First-principles data

[r²SCAN] Mn2PtPdNi2 (#123), at 4 GPa: electronic DOS in a window of about ±0.2 eV centered on the Fermi energy = 0.553 states/eV per atom, spin polarisation of the electronic states near the Fermi level = -43.47 %, maximum site-projected spin moment = 3.920 Bohr magnetons, local orbital moment on the most magnetic species = 0.010 Bohr magnetons